DFT results

MACE-MPA-0 (machine-learned potential) predicts that In6NPAs4 (Pm) has an average volume per atom of 26.3 Å³/atom.